Calculated properties

Calculations on an O atom (bonded to 1 In, 1 Ga and 1 Zn; 3.04 Å from the defect) at an O vacancy (charge +2; the missing O was bonded to 1 In, 1 Ga and 1 Zn; nearest metals In at 2.2 Å, Zn at 2.2 Å, Ga at 2.8 Å, Zn at 3.1 Å and In at 3.5 Å) in InGaZnO4 (amorphous, low density, 5.24 g/cm³) with r2SCAN (remark: such values missed their lab check; a learned potential made the glass; includes a lasting rearrangement of the glass) yield a quadrupole coupling C_Q of ¹⁷O of 5.15 MHz and a field-gradient asymmetry η of 0.58.